First-principles data

Task: estimate the DFT code (PBE) result for the Rh/2-layer MgSe/InP(110) stack.
Answer: electron barrier height 0.743 eV, decimal logarithm of the density of states at the middle of the band gap 13.00 per eV and cm² and work of separation W_sep 0.928 J m-2

Task: estimate the DFT code (PBE) result for the B-type CoSi2 contact to 2 × 10²⁰ cm⁻³ doped Si.
Answer: electron barrier height 0.385 eV, work of separation W_sep 2.79 J m-2, Fermi-level penetration into the slab's own bands 0.00 eV and log₁₀(p-type contact resistivity ρ_c) -8.79 Ω cm²

Task: estimate the DFT code (r²SCAN) result for the Sc3Si5–Si junction with doping density N = 3 × 10²⁰ cm⁻³.
Answer: electron barrier height 0.0390 eV, Fermi-level penetration into the slab's own bands 0.00 eV and log₁₀(n-type contact resistivity ρ_c) -9.37 Ω cm²

Q: What does VASP (PBE) give for the B-type NiSi2 contact to 3 × 10²⁰ cm⁻³ doped Si?
A: The electron barrier height is 0.461 eV, the Fermi-level penetration into the slab's own bands is 0.00 eV, the log₁₀(n-type contact resistivity ρ_c) is -8.90 Ω cm² and the log₁₀(p-type contact resistivity ρ_c) is -9.05 Ω cm².

Q: What does our DFT code (PBE) give for titanium on (110)-oriented GaP capped with 1 atomic layers of silicon?
A: The electron barrier height is 1.31 eV, the decimal logarithm of the density of states at the middle of the band gap is 14.09 per eV and cm² and the work of separation W_sep is 2.74 J m-2.

Q: What does our DFT code (LDA) give for the Pt/GaP(110) interface with an interlayer of H?
A: The electron barrier height is 1.45 eV, the work of separation W_sep is 2.93 J m-2 and the Fermi-level pinning slope S is 0.22.

Q: What does our DFT code (r²SCAN) give for gold on the hydrogen-passivated, 1-atomic-plane-thick silicon film on the (110) face of GaAs?
A: The electron barrier height is 0.871 eV.

Task: estimate the DFT code (PBE) result for Y3Si5/Si (1/3 Ga in plane 1, doping 2 × 10²⁰ cm⁻³).
Answer: electron barrier height 0.334 eV, work of separation W_sep 2.75 J m-2, Fermi-level penetration into the slab's own bands 0.00 eV and log₁₀(p-type contact resistivity ρ_c) -8.71 Ω cm²

Task: estimate the DFT code (r²SCAN) result for the Ca/3-layer MgS/GaP(110) stack.
Answer: electron barrier height 1.17 eV

Q: What does our DFT code (LDA) give for the Ti/Ge(110) interface with an interlayer of 1 atomic layers of ZnSe?
A: The electron barrier height is 1.08 eV.

Task: estimate the DFT code (PBE) result for Au on 3-plane ZnSe on GaAs(110).
Answer: electron barrier height 1.30 eV, decimal logarithm of the density of states at the middle of the band gap 13.10 per eV and cm² and work of separation W_sep 0.772 J m-2

Task: estimate the DFT code (LDA) result for Pt on P on 3-plane ZnS on Si(110).
Answer: electron barrier height 1.27 eV, decimal logarithm of the density of states at the middle of the band gap 13.15 per eV and cm² and work of separation W_sep 0.716 J m-2

Q: What does our DFT code (r²SCAN) give for the Ti/1-layer MgS/GaAs(110) stack?
A: The electron barrier height is 0.807 eV.

Task: estimate the DFT code (LDA) result for the Pt/1-layer MgS/GaP(110) stack.
Answer: electron barrier height 1.86 eV, decimal logarithm of the density of states at the middle of the band gap 14.00 per eV and cm², work of separation W_sep 1.62 J m-2 and Fermi-level pinning slope S 0.33

Q: What does our DFT code (LDA) give for the Ag/2-layer MgS/GaAs(110) stack?
A: The electron barrier height is 1.44 eV, the decimal logarithm of the density of states at the middle of the band gap is 13.41 per eV and cm², the work of separation W_sep is 1.41 J m-2 and the Fermi-level pinning slope S is 0.28.

Q: What does our DFT code (r²SCAN) give for Ca on 3-plane Si on GaAs(110)?
A: The electron barrier height is 0.730 eV.

Task: estimate the DFT code (r²SCAN) result for the Rh/H/2-layer AlP/GaP(110) heterostructure.
Answer: electron barrier height 1.65 eV

Q: What does our DFT code (LDA) give for the La/3-layer MgS/InP(110) stack?
A: The electron barrier height is 0.127 eV and the work of separation W_sep is 1.34 J m-2.

Q: What does our DFT code (r²SCAN) give for La on 3-plane MgS on Ge(110)?
A: The electron barrier height is 0.133 eV.

Q: What does our DFT code (PBE) give for the Pt/3-layer BeTe/GaP(110) stack?
A: The electron barrier height is 1.96 eV, the decimal logarithm of the density of states at the middle of the band gap is 13.21 per eV and cm², the work of separation W_sep is 0.199 J m-2 and the Fermi-level pinning slope S is 0.33.

Q: What does our DFT code (PBE) give for the Ca/2-layer AlP/GaP(110) stack?
A: The electron barrier height is 1.53 eV, the decimal logarithm of the density of states at the middle of the band gap is 13.25 per eV and cm², the work of separation W_sep is 2.24 J m-2 and the Fermi-level pinning slope S is 0.11.

Q: What does our DFT code (r²SCAN) give for Ca on 1-plane Si on GaP(110)?
A: The electron barrier height is 1.20 eV.

Task: estimate the DFT code (r²SCAN) result for Al on 1-plane Si on GaP(110).
Answer: electron barrier height 1.60 eV

Q: What does our DFT code (LDA) give for Ca on 2-plane MgS on Si(110)?
A: The electron barrier height is 0.913 eV, the decimal logarithm of the density of states at the middle of the band gap is 13.23 per eV and cm² and the work of separation W_sep is 1.36 J m-2.